Simulation summary

RPBE predicts that a single Cu adatom on 1 ML pseudomorphic Ni/Ru(0001) (remark: the same calculation in r2SCAN+rVV10 missed its lab check on metal adatoms; the added element's arrangement is assumed) has an energy change on adsorbing an isolated atom on the surface (negative if bound) of -2.573 eV.